Relaxed structures from a DFT study of interstitial H near the interface of Al2O3 on As-terminated GaAs(001)

They can include metastable forms and reference structures, such as a clean host or a free molecule. Learned potentials proposed many of the starting structures, and made any amorphous part.

A periodic cell (Al56As56Ga48H5O78, charge +1), relaxed in r2SCAN:
243
Lattice="11.3358 0 0 0 11.3358 0 -0.0883 -0.3394 31.3893" pbc="T T T"
As 9.606 3.447 0.073
As 3.639 3.52 0.26
As 1.136 6.527 0.291
As 7.535 7.301 0.307
As 0.876 0.407 0.389
H 0.069 5.472 0.53
As 10.336 10.022 0.565
As 4.858 10.154 0.741
As 6.571 0.587 0.923
Ga 8.577 5.283 1.409
Ga 11.168 2.519 1.638
Ga 2.72 5.264 1.702
Ga 5.388 2.681 1.753
Ga 0.047 8.072 1.825
Ga 5.903 8.179 1.88
Ga 2.764 11.023 1.894
Ga 8.586 10.941 2.088
As 7.08 3.973 3.013
As 4.248 6.738 3.056
As 9.848 6.681 3.129
As 1.328 3.849 3.163
As 4.136 1.17 3.289
As 9.946 1.161 3.308
As 1.452 9.488 3.26
As 7.151 9.538 3.455
Ga 5.662 5.331 4.505
Ga 8.422 2.576 4.585
Ga 11.283 5.298 4.565
Ga 2.881 8.074 4.623
Ga 0.014 10.973 4.643
Ga 2.725 2.545 4.691
Ga 8.559 8.047 4.722
Ga 5.617 11.042 4.667
As 7.064 1.121 6.035
As 9.867 3.929 6.038
As 4.241 3.954 6.006
As 1.408 6.686 6.008
As 4.228 9.564 6.044
As 1.386 1.057 6.089
As 7.041 6.686 6.054
As 9.949 9.55 6.064
Ga 5.639 2.53 7.437
Ga 0.033 8.13 7.445
Ga 5.66 8.16 7.449
Ga 8.494 10.996 7.431
Ga 11.28 2.484 7.452
Ga 2.826 5.323 7.459
Ga 8.469 5.31 7.482
Ga 2.821 10.978 7.482
As 4.25 1.091 8.861
As 9.89 1.066 8.886
As 1.394 3.891 8.86
As 7.056 3.901 8.896
As 9.915 6.744 8.857
As 4.238 6.757 8.876
As 1.411 9.544 8.887
As 7.082 9.58 8.861
Ga 2.819 2.487 10.281
Ga 8.476 2.487 10.303
Ga -0.023 5.312 10.267
Ga 5.662 5.353 10.286
Ga 2.828 8.153 10.31
Ga 8.504 8.157 10.274
Ga -0.027 10.953 10.279
Ga 5.683 11.026 10.272
As 1.406 1.034 11.669
As 7.096 1.073 11.744
As 4.241 3.942 11.69
As 9.871 3.942 11.707
As 1.402 6.702 11.705
As 7.105 6.739 11.719
As 4.256 9.612 11.677
As 9.883 9.559 11.728
Ga 11.276 2.444 13.009
Ga 5.698 2.575 13.087
Ga 2.821 5.311 13.145
Ga 11.285 8.083 13.092
Ga 5.708 8.228 13.052
Ga 2.845 11 13.121
Ga 8.481 5.334 13.218
Ga 8.504 10.985 13.193
As 9.961 1.095 14.534
As 4.286 1.175 14.473
As 1.38 3.776 14.455
As 4.298 6.832 14.479
As 1.391 9.496 14.452
As 7.049 9.549 14.598
As 7.069 3.887 14.661
As 9.94 6.728 14.657
Ga 11.221 5.02 15.921
Ga 2.863 8.214 15.909
Ga 0.107 10.97 15.888
Ga 5.681 11.13 15.908
Ga 2.745 2.377 15.957
Ga 5.614 5.407 15.954
Ga 8.543 2.421 16.082
Ga 8.585 8.257 16.073
As 1.927 6.103 17.006
As 9.572 10.172 17.145
As 3.717 10.205 17.177
As 3.76 4.384 17.297
As 1.839 0.583 17.412
As 7.033 1.034 17.546
As 10.116 3.586 17.525
As 7.102 6.741 17.456
H 5.931 2.122 17.675
H 1.499 6.284 18.444
Al 8.665 5.205 18.585
Al 9.983 9.848 19.422
Al 4.191 10.252 19.543
Al 6.335 7.444 19.627
Al 4.305 4.621 19.721
O 9.681 6.108 19.697
O 10.837 8.327 19.953
O 5.021 8.726 20.043
O 5.256 0.282 20.131
O 8.087 4.357 20.145
O 5.002 6.227 20.106
O 8.345 10.145 20.113
O 2.172 7.487 20.218
O 2.518 10.312 20.197
Al 7.204 0.135 20.311
O 2.67 1.972 20.288
O 5.371 3.222 20.252
Al 1.414 0.558 20.447
Al 1.134 9.062 20.4
O 0.01 10.647 20.422
O 2.726 4.66 20.541
O 8.14 1.633 20.614
Al 4.378 1.777 20.629
O 0.186 1.953 20.625
O 0.256 4.629 20.67
Al 3.893 7.494 20.689
Al 7.112 3.11 20.81
Al 1.46 5.909 20.755
O 7.657 7.74 20.762
Al 1.452 3.267 20.922
Al 9.798 4.765 20.945
Al 9.525 7.424 20.91
Al 9.9 1.672 21.31
Al 7.799 9.218 21.855
O 9.596 3.283 22.076
O 9.534 8.899 22.135
O 7.153 10.905 22.136
O 9.65 6.072 22.177
O 0.991 9.031 22.174
O 1.723 0.611 22.304
O 4.368 1.7 22.391
O 3.708 7.795 22.391
Al 10.869 10.113 22.398
O 10.074 0.395 22.499
O 1.336 6.341 22.488
O 6.857 2.995 22.611
H 5.707 5.498 22.642
O 1.483 3.45 22.863
O 4.821 5.279 22.934
Al 3.344 0.364 23.032
Al 2.035 7.907 23.011
O 4.18 10.275 22.997
O 6.653 8.504 23.184
Al 4.905 8.79 23.27
Al 8.466 3.092 23.421
Al 1.327 1.819 23.585
Al 5.467 2.376 23.579
Al 1.302 5.059 23.706
Al 7.516 0.172 23.764
Al 9.502 5.952 23.906
O 8.575 1.559 24.201
O 11.174 10.343 24.19
O 6.016 0.873 24.429
O 8.452 4.529 24.392
Al 10.023 0.43 24.548
O 2.724 1.131 24.507
O 8.746 7.411 24.486
O -0.062 1.818 24.61
O 11.072 5.368 24.622
O 8.648 10.414 24.589
Al 4.597 5.208 24.682
O 2.685 5.61 24.662
O 2.034 8.499 24.66
O 4.89 3.403 24.845
Al 6.724 7.691 24.867
O 4.886 8.216 24.942
O 6.316 5.984 25.169
Al 9.108 8.893 25.382
Al 0.753 9.527 25.398
Al 3.449 8.986 25.817
Al 7.516 4.91 25.905
O 4.228 10.569 25.999
Al 5.602 0.305 26.077
Al 2.833 0.544 26.2
O 7.553 8.551 26.293
O 10.717 8.758 26.308
Al -0.04 1.995 26.406
Al 10.802 5.107 26.439
Al 2.673 6.014 26.446
O 1.88 10.357 26.394
O 10.275 0.526 26.503
O 4.133 5.055 26.515
Al 4.709 3.386 26.681
O 9.019 5.639 26.656
O 4.46 1.525 26.808
O 1.693 1.884 26.811
O 6.53 3.794 26.936
O 7.004 0.042 26.97
O 10.593 3.477 26.952
O 1.061 5.628 27.006
O 3.118 7.68 26.98
Al 7.694 8.403 28.02
Al 11.101 8.691 28.129
Al 10.309 0.322 28.282
O 3.737 3.148 28.399
Al 8.835 5.657 28.447
O 7.406 6.731 28.497
Al 1.716 2.367 28.562
O 9.391 8.603 28.636
Al 6.936 0.134 28.689
O 11.188 1.783 28.713
Al 6.782 3.565 28.727
O 1.016 7.626 28.719
O 0.18 10.352 28.668
Al 4.43 1.404 28.751
O 10.52 5.49 28.826
Al 2.935 7.712 28.777
O 8.446 4.014 28.878
O 5.122 -0.241 28.983
O 2.648 0.887 29.046
O 6.215 1.926 29
Al 1.006 5.743 28.955
O 2.885 5.892 29.046
O 8.796 0.011 29.141
Al 10.537 3.545 29.136
O 1.064 3.89 29.17
O 4.821 7.786 29.296
O 7.092 9.535 29.257
O 5.637 4.858 29.375
O 2.928 9.434 29.383
Al 3.881 4.485 29.613
Al 1.737 10.75 29.561
Al 6.085 6.562 29.744
Al 4.745 9.547 29.742
Al 8.792 9.723 29.987
H 6.858 0.415 30.854

A periodic cell (Al56As56Ga48H5O78, charge -1), relaxed in r2SCAN:
243
Lattice="11.3358 0 0 0 11.3358 0 -0.0883 -0.3394 31.3893" pbc="T T T"
As 9.636 3.459 0.08
As 3.618 3.548 0.292
As 1.151 6.569 0.287
As 0.88 0.4 0.388
As 7.5 7.267 0.371
H 0.08 5.508 0.49
As 10.324 10.046 0.606
As 4.844 10.144 0.763
As 6.549 0.589 0.938
Ga 8.56 5.263 1.422
Ga 11.172 2.513 1.646
Ga 2.701 5.289 1.717
Ga 5.365 2.68 1.763
Ga 0.031 8.078 1.832
Ga 5.882 8.171 1.915
Ga 2.748 11.02 1.904
Ga 8.564 10.959 2.108
As 7.061 3.965 3.031
As 4.222 6.748 3.091
As 9.833 6.681 3.138
As 1.312 3.862 3.177
As 4.114 1.172 3.302
As 9.932 1.174 3.325
As 1.434 9.492 3.278
As 7.134 9.547 3.475
Ga 5.645 5.333 4.516
Ga 8.404 2.581 4.601
Ga 11.264 5.305 4.577
Ga 2.857 8.083 4.647
Ga 2.706 2.554 4.699
Ga 8.545 8.051 4.729
Ga -0.004 10.98 4.653
Ga 5.598 11.05 4.679
As 7.044 1.128 6.048
As 4.22 3.96 6.016
As 1.384 6.692 6.024
As 1.366 1.068 6.097
As 9.847 3.94 6.051
As 7.023 6.694 6.061
As 4.207 9.575 6.058
As 9.93 9.556 6.072
Ga 5.616 2.537 7.446
Ga 8.473 11.002 7.439
Ga 11.26 2.494 7.461
Ga 2.804 5.33 7.471
Ga 8.447 5.32 7.493
Ga 0.01 8.137 7.456
Ga 5.639 8.168 7.457
Ga 2.8 10.991 7.493
As 4.229 1.101 8.868
As 9.867 1.075 8.887
As 1.37 3.901 8.868
As 7.029 3.911 8.898
As 4.213 6.768 8.88
As 9.89 6.755 8.863
As 1.388 9.555 8.889
As 7.06 9.588 8.865
Ga 2.799 2.5 10.292
Ga 8.449 2.495 10.303
Ga 11.286 5.324 10.277
Ga 5.635 5.364 10.293
Ga 2.802 8.166 10.32
Ga 8.478 8.166 10.284
Ga 5.66 11.033 10.281
Ga 11.287 10.963 10.283
As 1.381 1.045 11.664
As 7.076 1.078 11.742
As 4.218 3.956 11.69
As 9.829 3.958 11.698
As 1.373 6.717 11.704
As 7.074 6.754 11.718
As 4.232 9.623 11.678
As 9.858 9.572 11.726
Ga 11.242 2.464 12.992
Ga 5.68 2.583 13.087
Ga 11.252 8.097 13.101
Ga 5.676 8.235 13.066
Ga 2.826 11.021 13.125
Ga 2.793 5.328 13.152
Ga 8.438 5.345 13.227
Ga 8.482 10.992 13.205
As 1.344 3.785 14.412
As 1.375 9.508 14.437
As 9.945 1.111 14.52
As 4.251 1.208 14.46
As 4.285 6.829 14.482
As 9.894 6.743 14.65
As 7.025 9.556 14.603
As 7.025 3.908 14.662
Ga 11.217 5.052 15.887
Ga 2.827 8.199 15.9
Ga 0.107 10.994 15.876
Ga 5.649 11.153 15.886
Ga 2.788 2.516 15.962
Ga 5.484 5.329 16.011
Ga 8.532 2.457 16.059
Ga 8.524 8.234 16.113
As 1.908 6.088 16.974
As 3.693 10.224 17.131
As 9.568 10.166 17.104
As 1.845 0.639 17.362
As 3.685 4.363 17.412
As 7.033 1.058 17.509
As 10.118 3.611 17.485
As 7.042 6.698 17.483
H 5.941 2.149 17.677
H 1.425 6.332 18.383
Al 8.705 5.243 18.583
Al 10.055 9.901 19.375
Al 4.247 10.303 19.482
O 9.769 6.143 19.658
Al 6.399 7.413 19.709
O 10.904 8.381 19.902
O 5.309 0.343 20.042
O 5.061 8.755 19.955
O 8.428 10.242 20.055
O 2.579 10.352 20.145
Al 7.283 0.235 20.229
O 2.725 2.031 20.243
O 8.182 4.41 20.153
O 2.206 7.517 20.172
Al 1.473 0.618 20.395
O 5.48 3.296 20.431
O 5.119 6.277 20.415
Al 1.187 9.119 20.36
O 0.079 10.704 20.352
O 8.271 1.704 20.505
Al 4.442 1.838 20.562
O 0.254 2.016 20.583
O 0.361 4.673 20.626
Al 3.92 7.571 20.62
O 7.798 7.843 20.665
Al 7.247 3.144 20.838
O 2.847 4.728 20.809
Al 1.55 5.952 20.8
Al 1.537 3.307 20.94
Al 9.892 4.807 20.919
Al 9.609 7.472 20.872
Al 4.596 4.739 21.176
Al 9.981 1.718 21.272
Al 7.905 9.363 21.732
O 7.248 11.057 22.037
O 9.678 3.32 22.074
O 9.779 6.119 22.143
O 9.616 8.967 22.085
O 1.061 9.096 22.136
O 1.756 0.663 22.258
O 4.392 1.703 22.324
O 3.747 7.776 22.337
Al 10.94 10.169 22.393
O 10.158 0.45 22.464
O 1.356 6.419 22.519
O 7.002 2.927 22.606
H 6.869 6.246 22.791
O 1.472 3.467 22.878
O 4.775 4.467 22.889
O 4.1 10.269 22.879
Al 3.38 0.416 23.002
Al 2.094 7.987 23.001
O 6.703 8.727 22.972
Al 4.97 8.87 23.122
Al 5.431 2.599 23.44
Al 8.561 3.071 23.439
Al 1.323 1.818 23.568
Al 7.507 0.211 23.73
Al 1.316 5.088 23.691
Al 9.501 5.936 23.852
Al 6.789 7.215 24.094
O 8.621 1.545 24.228
O 11.247 10.387 24.173
O 5.981 0.865 24.348
O 8.521 4.499 24.424
O 8.673 7.375 24.426
O 2.722 1.13 24.487
O 8.676 10.412 24.521
Al 10.037 0.414 24.555
O -0.052 1.837 24.612
Al 4.592 4.991 24.643
O 11.082 5.385 24.607
O 2.748 5.585 24.621
O 4.985 8.063 24.683
O 2.112 8.563 24.67
O 4.933 3.238 24.969
O 6.229 5.805 25.134
Al 9.004 8.877 25.385
Al 0.791 9.575 25.422
Al 3.686 8.784 25.662
Al 7.5 4.863 25.906
O 4.192 10.461 25.904
Al 5.569 0.252 25.971
Al 2.806 0.529 26.177
O 10.729 8.752 26.274
Al -0.006 1.998 26.394
Al 10.796 5.093 26.408
Al 2.709 5.947 26.415
O 7.689 8.612 26.447
O 10.285 0.546 26.502
O 4.089 4.916 26.526
O 1.713 10.531 26.49
Al 4.731 3.287 26.736
O 9.011 5.605 26.665
O 4.421 1.407 26.836
O 1.725 1.945 26.809
O 6.946 0.063 26.927
O 3.229 7.611 26.92
O 10.615 3.47 26.98
O 6.552 3.753 26.991
O 1.08 5.597 26.963
Al 7.783 8.353 28.093
Al 11.12 8.668 28.084
Al 10.341 0.313 28.259
O 3.777 3.076 28.447
Al 8.858 5.61 28.449
Al 6.95 0.068 28.64
Al 1.751 2.349 28.563
O 7.457 6.687 28.59
O 1.064 7.602 28.641
Al 4.446 1.317 28.742
O 11.224 1.761 28.733
Al 2.973 7.68 28.723
O 9.475 8.538 28.745
O 0.16 10.318 28.708
Al 6.813 3.508 28.756
O 10.549 5.47 28.821
O 8.484 3.964 28.9
Al 1.033 5.721 28.896
O 5.144 -0.314 28.999
O 6.224 1.867 29.021
O 2.908 5.863 29.026
O 8.821 0.013 29.103
O 2.656 0.856 29.076
Al 10.568 3.524 29.094
O 1.097 3.879 29.164
O 4.843 7.748 29.315
O 7.167 9.52 29.311
O 5.662 4.813 29.411
O 2.937 9.39 29.375
Al 1.741 10.711 29.527
Al 3.901 4.454 29.611
Al 6.105 6.52 29.775
Al 4.742 9.498 29.764
Al 8.87 9.75 29.976
H 6.837 0.415 30.875

A periodic cell (Al56As56Ga48H5O78, charge -1), relaxed in r2SCAN:
243
Lattice="11.3358 0 0 0 11.3358 0 -0.0883 -0.3394 31.3893" pbc="T T T"
As 9.621 3.462 0.089
As 3.63 3.531 0.291
As 1.142 6.545 0.294
As 7.54 7.307 0.316
As 0.866 0.395 0.395
H 0.074 5.488 0.522
As 10.319 10.015 0.568
As 4.855 10.147 0.756
As 6.565 0.586 0.93
Ga 8.585 5.289 1.418
Ga 11.172 2.519 1.647
Ga 2.714 5.28 1.714
Ga 5.385 2.683 1.76
Ga 0.044 8.076 1.828
Ga 5.907 8.18 1.89
Ga 2.758 11.024 1.897
Ga 8.58 10.944 2.089
As 7.079 3.979 3.012
As 4.249 6.746 3.062
As 9.849 6.688 3.134
As 1.326 3.857 3.168
As 4.132 1.173 3.29
As 9.944 1.162 3.308
As 1.45 9.491 3.264
As 7.153 9.543 3.461
Ga 5.663 5.337 4.508
Ga 8.424 2.584 4.583
Ga 11.284 5.306 4.568
Ga 2.883 8.083 4.626
Ga 0.015 10.98 4.646
Ga 2.726 2.555 4.692
Ga 8.562 8.054 4.727
Ga 5.617 11.049 4.667
As 7.064 1.132 6.026
As 9.869 3.937 6.031
As 4.241 3.963 6.002
As 1.41 6.694 6.002
As 7.043 6.693 6.05
As 4.229 9.574 6.038
As 1.388 1.068 6.083
As 9.951 9.558 6.062
Ga 5.641 2.54 7.434
Ga 11.285 2.498 7.45
Ga 0.038 8.139 7.443
Ga 5.662 8.172 7.446
Ga 8.495 11.009 7.428
Ga 2.828 5.335 7.46
Ga 8.475 5.319 7.478
Ga 2.825 10.992 7.479
As 4.256 1.103 8.85
As 9.919 6.753 8.844
As 7.083 9.593 8.847
As 9.892 1.082 8.87
As 1.396 3.905 8.851
As 7.061 3.912 8.877
As 4.238 6.773 8.863
As 1.416 9.557 8.87
Ga 2.829 2.504 10.277
Ga 8.476 2.498 10.296
Ga -0.02 5.327 10.27
Ga 5.673 5.371 10.27
Ga 2.833 8.174 10.308
Ga 8.508 8.171 10.264
Ga -0.02 10.969 10.263
Ga 5.686 11.038 10.273
As 1.411 1.046 11.64
As 7.105 1.078 11.73
As 4.264 3.96 11.656
As 9.858 3.96 11.686
As 1.407 6.726 11.685
As 7.103 6.766 11.695
As 4.26 9.628 11.669
As 9.888 9.579 11.697
Ga 11.276 2.46 12.979
Ga 5.711 2.589 13.076
Ga 2.854 5.342 13.116
Ga 11.285 8.115 13.078
Ga 5.713 8.246 13.061
Ga 2.851 11.028 13.118
Ga 8.465 5.359 13.208
Ga 8.513 10.985 13.192
As 1.415 3.793 14.347
As 4.28 1.213 14.444
As 1.398 9.517 14.431
As 9.974 1.1 14.5
As 4.326 6.839 14.471
As 7.06 3.921 14.639
As 9.92 6.772 14.615
As 7.058 9.562 14.606
Ga 11.287 5.081 15.78
Ga 5.703 -0.141 15.887
Ga 2.816 2.53 15.943
Ga 2.864 8.216 15.89
Ga 0.125 10.996 15.885
Ga 8.568 2.463 16.033
Ga 5.524 5.336 16.008
Ga 8.553 8.234 16.129
As 1.944 6.106 16.942
As 3.725 10.248 17.119
As 9.585 10.173 17.135
As 1.862 0.656 17.349
As 10.262 3.604 17.349
As 3.709 4.373 17.396
As 7.059 1.109 17.509
As 7.119 6.643 17.5
H 5.97 2.206 17.616
H 1.434 6.338 18.344
Al 8.844 5.149 18.529
Al 9.991 9.887 19.426
Al 4.225 10.276 19.482
O 9.772 6.109 19.679
Al 6.376 7.389 19.697
O 10.851 8.367 19.933
O 8.486 4.09 19.957
O 5.052 8.758 19.988
O 5.301 0.266 20.109
O 8.372 10.195 20.143
O 2.197 7.483 20.22
O 2.544 10.3 20.158
O 2.702 1.934 20.283
O 5.052 6.304 20.343
Al 7.235 0.19 20.407
O 5.446 3.15 20.366
Al 1.151 9.063 20.38
O 0.034 10.665 20.435
Al 1.442 0.565 20.467
Al 4.423 1.764 20.601
O 0.415 4.621 20.627
O 8.192 1.651 20.675
O 0.236 1.97 20.664
Al 3.91 7.581 20.662
O 7.74 7.763 20.75
O 2.939 4.653 20.846
Al 1.643 5.864 20.814
Al 7.205 3.308 20.889
Al 9.943 4.73 20.905
Al 9.582 7.413 20.889
Al 1.585 3.256 20.961
Al 4.827 4.71 21.162
Al 9.927 1.696 21.322
H 6.66 4.875 21.36
Al 7.854 9.23 21.853
O 9.737 6.048 22.145
O 9.585 8.897 22.148
O 9.693 3.295 22.152
O 1.035 9.041 22.161
O 7.164 10.889 22.177
O 1.752 0.579 22.323
O 4.37 1.656 22.375
O 3.754 7.713 22.41
Al 10.908 10.125 22.385
O 10.117 0.408 22.525
O 1.353 6.353 22.521
O 6.977 2.81 22.676
O 1.489 3.418 22.912
O 4.767 4.452 22.922
Al 2.066 7.918 23.005
O 4.1 10.199 23.023
Al 3.389 0.36 23.062
O 6.673 8.469 23.155
Al 4.936 8.772 23.258
Al 5.392 2.615 23.461
Al 8.53 3.033 23.461
Al 1.329 1.778 23.59
Al 1.322 5.037 23.699
Al 7.48 0.227 23.793
Al 9.518 5.901 23.86
O 11.183 10.309 24.196
O 8.621 1.53 24.306
O 5.966 0.878 24.417
O 8.487 4.495 24.407
Al 10.027 0.39 24.539
O 2.718 1.103 24.536
O 8.742 7.351 24.461
O -0.046 1.777 24.635
Al 4.572 5.008 24.631
O 11.089 5.341 24.623
O 2.737 5.573 24.639
O 8.636 10.393 24.582
O 2.053 8.475 24.674
Al 6.735 7.62 24.81
O 4.922 8.195 24.932
O 4.924 3.271 25.006
O 6.268 5.897 25.059
Al 9.103 8.86 25.333
Al 0.764 9.503 25.403
Al 3.491 8.944 25.796
Al 7.497 4.874 25.869
Al 5.581 0.311 26.037
O 4.213 10.541 26.015
Al 2.824 0.511 26.22
O 7.559 8.48 26.264
O 10.713 8.722 26.294
Al -0.036 1.964 26.405
Al 10.804 5.077 26.422
Al 2.702 5.989 26.418
O 1.848 10.343 26.433
O 10.286 0.5 26.541
O 4.124 5.002 26.538
O 9.007 5.6 26.651
Al 4.717 3.347 26.764
O 4.436 1.47 26.882
O 1.684 1.849 26.859
O 6.962 0.004 26.969
O 10.614 3.452 26.985
O 6.55 3.812 26.993
O 1.081 5.6 26.985
O 3.146 7.65 26.977
Al 7.698 8.375 27.99
Al 11.101 8.671 28.106
Al 10.309 0.304 28.307
Al 8.838 5.631 28.429
O 3.754 3.123 28.456
O 7.413 6.709 28.506
Al 1.695 2.333 28.6
O 9.393 8.577 28.626
Al 6.926 0.106 28.68
O 1.02 7.605 28.695
O 0.168 10.321 28.697
Al 4.427 1.369 28.775
O 11.176 1.76 28.783
Al 6.804 3.547 28.759
O 10.527 5.483 28.813
Al 2.937 7.688 28.77
O 8.472 3.993 28.91
Al 1.014 5.721 28.92
O 5.127 -0.262 29.041
O 6.225 1.905 29.018
O 8.784 -0.016 29.149
O 2.642 0.868 29.104
Al 10.533 3.533 29.126
O 2.886 5.876 29.072
O 1.063 3.877 29.178
O 7.091 9.495 29.241
O 4.823 7.761 29.311
O 5.651 4.84 29.421
O 2.927 9.404 29.398
Al 3.889 4.476 29.639
Al 1.732 10.719 29.571
Al 6.098 6.55 29.752
Al 4.743 9.517 29.758
Al 8.784 9.687 29.973
H 6.859 0.405 30.864

A periodic cell (Al56As56Ga48H5O78, charge +1), relaxed in r2SCAN:
243
Lattice="11.3358 0 0 0 11.3358 0 -0.0883 -0.3394 31.3893" pbc="T T T"
As 9.615 3.442 0.049
As 3.66 3.511 0.235
As 1.157 6.52 0.27
As 7.557 7.296 0.296
As 0.894 0.403 0.389
H 0.088 5.463 0.491
As 10.36 10.015 0.57
As 4.865 10.144 0.742
As 6.581 0.575 0.921
Ga 8.587 5.272 1.407
Ga 11.17 2.513 1.632
Ga 2.732 5.251 1.691
Ga 5.399 2.669 1.751
Ga 0.062 8.057 1.821
Ga 5.912 8.168 1.876
Ga 2.772 11.013 1.902
Ga 8.596 10.928 2.091
As 7.084 3.965 3.008
As 4.252 6.727 3.047
As 9.856 6.67 3.119
As 1.331 3.842 3.15
As 4.14 1.165 3.286
As 9.948 1.157 3.303
As 1.456 9.477 3.26
As 7.155 9.527 3.452
Ga 5.66 5.32 4.508
Ga 8.419 2.566 4.59
Ga 11.285 5.286 4.566
Ga 2.882 8.06 4.627
Ga 0.012 10.964 4.645
Ga 2.721 2.536 4.692
Ga 8.56 8.034 4.723
Ga 5.616 11.03 4.671
As 7.057 1.113 6.037
As 4.231 3.946 6.005
As 9.863 3.922 6.038
As 1.402 6.677 6.008
As 4.223 9.554 6.044
As 1.38 1.05 6.088
As 7.036 6.676 6.051
As 9.942 9.541 6.062
Ga 5.623 2.518 7.443
Ga 8.482 10.984 7.44
Ga 11.27 2.474 7.461
Ga 2.813 5.312 7.469
Ga 8.457 5.299 7.489
Ga 0.02 8.119 7.452
Ga 5.649 8.148 7.457
Ga 2.809 10.968 7.489
As 4.234 1.081 8.867
As 9.874 1.057 8.889
As 1.377 3.883 8.869
As 7.035 3.893 8.896
As 4.22 6.748 8.881
As 9.895 6.736 8.862
As 1.394 9.536 8.889
As 7.065 9.569 8.867
Ga 2.8 2.476 10.297
Ga 8.45 2.474 10.307
Ga 5.637 5.34 10.299
Ga 11.287 5.303 10.281
Ga 2.804 8.143 10.323
Ga 8.479 8.143 10.291
Ga 11.29 10.942 10.29
Ga 5.66 11.011 10.286
As 1.38 1.024 11.68
As 4.215 3.933 11.703
As 9.83 3.935 11.709
As 1.371 6.697 11.713
As 7.072 6.729 11.733
As 4.228 9.601 11.689
As 9.858 9.551 11.737
As 7.072 1.06 11.75
Ga 11.238 2.441 13.01
Ga 5.672 2.557 13.102
Ga 11.25 8.074 13.112
Ga 5.664 8.207 13.079
Ga 2.822 10.994 13.142
Ga 2.779 5.3 13.163
Ga 8.438 5.318 13.24
Ga 8.475 10.972 13.21
As 1.334 3.761 14.446
As 9.933 1.089 14.542
As 4.244 1.183 14.488
As 4.263 6.803 14.503
As 1.363 9.486 14.467
As 7.015 9.536 14.614
As 7.018 3.879 14.687
As 9.897 6.714 14.669
Ga 11.206 5.022 15.927
Ga 2.803 8.164 15.929
Ga 0.088 10.973 15.901
Ga 5.637 11.121 15.909
Ga 2.783 2.491 15.989
Ga 5.464 5.299 16.017
Ga 8.52 2.428 16.086
Ga 8.521 8.214 16.102
As 1.906 6.037 17.039
As 9.545 10.145 17.127
As 3.67 10.2 17.156
As 1.824 0.615 17.404
As 3.694 4.32 17.448
As 10.086 3.587 17.533
As 7.025 6.698 17.481
As 7.021 1.014 17.557
H 5.927 2.101 17.756
H 1.413 6.233 18.468
Al 8.651 5.221 18.592
Al 10.022 9.859 19.386
Al 4.226 10.317 19.487
O 9.712 6.123 19.68
Al 6.376 7.443 19.677
O 10.885 8.348 19.945
O 5.069 8.8 20.016
O 5.282 0.348 20.097
O 8.397 10.176 20.11
Al 7.247 0.177 20.215
O 8.132 4.378 20.195
O 2.217 7.538 20.216
O 2.567 10.347 20.193
O 2.703 2.02 20.294
Al 1.446 0.599 20.364
O 5.093 6.319 20.378
Al 1.172 9.107 20.377
O 0.037 10.677 20.394
O 5.435 3.314 20.525
O 8.211 1.648 20.591
Al 4.416 1.843 20.604
O 0.224 1.987 20.592
O 0.325 4.655 20.636
Al 1.525 5.945 20.736
Al 3.925 7.618 20.668
O 2.819 4.712 20.826
O 7.728 7.777 20.759
Al 7.202 3.108 20.875
Al 1.502 3.29 20.93
Al 9.851 4.776 20.912
Al 9.575 7.443 20.892
Al 4.568 4.808 21.157
Al 9.956 1.678 21.28
Al 7.868 9.282 21.795
O 9.661 3.286 22.08
O 9.59 8.929 22.129
O 7.197 10.951 22.106
O 9.694 6.076 22.163
O 1.047 9.089 22.157
O 1.713 0.624 22.268
O 4.387 1.654 22.38
O 3.741 7.756 22.408
Al 10.918 10.15 22.376
O 10.117 0.425 22.505
O 1.283 6.399 22.47
O 6.954 2.909 22.678
O 1.438 3.44 22.872
O 4.838 4.987 22.873
Al 3.322 0.346 22.988
Al 2.05 7.934 22.982
O 4.13 10.239 23.035
O 6.694 8.563 23.146
Al 4.937 8.793 23.254
Al 8.566 3.051 23.443
Al 1.316 1.796 23.571
Al 5.53 2.259 23.558
Al 1.152 5.062 23.62
Al 7.585 0.161 23.741
Al 9.501 5.976 23.879
H 6.401 5.652 24.053
O 11.218 10.342 24.19
O 8.63 1.541 24.261
O 6.075 0.796 24.438
O 8.492 4.514 24.384
O 2.714 1.095 24.486
Al 4.184 4.846 24.468
O 8.772 7.446 24.461
Al 10.067 0.42 24.576
O -0.044 1.82 24.633
O 11.028 5.386 24.627
O 2.528 5.518 24.615
O 8.697 10.403 24.588
O 2.075 8.467 24.655
O 4.823 3.224 24.82
Al 6.808 7.817 24.819
O 4.976 8.231 24.938
O 6.488 5.993 24.971
Al 9.184 8.903 25.38
Al 0.803 9.515 25.386
Al 3.501 8.974 25.795
Al 7.615 4.858 25.915
O 4.266 10.55 26.011
Al 5.649 0.269 26.09
Al 2.866 0.529 26.183
O 4.123 5.005 26.326
O 7.612 8.559 26.288
O 10.77 8.746 26.305
Al -0.01 1.99 26.425
Al 2.68 6.01 26.412
O 1.921 10.338 26.389
O 10.313 0.51 26.518
Al 10.819 5.115 26.451
Al 4.727 3.354 26.662
O 9.039 5.661 26.657
O 4.499 1.495 26.815
O 1.731 1.877 26.809
O 10.602 3.479 26.942
O 6.537 3.822 26.895
O 3.168 7.655 26.946
O 7.046 0.017 26.995
O 1.082 5.633 26.995
Al 7.73 8.427 28.019
Al 11.143 8.697 28.129
Al 10.342 0.316 28.295
O 3.787 3.169 28.359
Al 8.857 5.687 28.461
O 7.42 6.752 28.472
Al 1.742 2.362 28.558
O 9.429 8.605 28.631
Al 6.971 0.136 28.713
Al 4.462 1.405 28.749
O 11.221 1.788 28.695
Al 6.794 3.584 28.715
O 1.06 7.628 28.7
Al 2.973 7.714 28.75
O 0.218 10.354 28.67
O 8.45 4.041 28.847
O 10.549 5.496 28.801
Al 1.042 5.749 28.95
O 5.157 -0.233 29.001
O 6.245 1.941 28.979
O 2.925 5.886 28.994
O 2.683 0.898 29.054
Al 10.57 3.55 29.135
O 8.833 0.011 29.158
O 1.096 3.894 29.151
O 5.655 4.88 29.341
O 4.845 7.796 29.277
O 7.129 9.538 29.267
O 2.956 9.438 29.358
Al 3.908 4.486 29.605
Al 1.771 10.755 29.57
Al 6.11 6.578 29.736
Al 4.763 9.553 29.746
Al 8.826 9.719 30.002
H 6.872 0.41 30.85
